Hf₂MnIr₂NiAl₂ (space group P-4m2) by HSE06 (remark: without LO-TO splitting) -> highest zone-center phonon frequency 333 cm⁻¹